[r2SCAN+SOC] triclinic Al3InSb3As in P1 (remark: doubtful: it includes the strain energy of another functional's geometry): energy of mixing ΔE_mix (reference states: InAl3Sb4 and InAl3As4, both in space group Cm) = 19.70 meV per atom